InGa4AlAs5N in P3, #143 by MS2 (remark: doubtful: it includes the strain energy of another functional's geometry) → mixing energy relative to InGa4AlN6 and InGa4AlAs6 in the P3 structure 77.19 meV/atom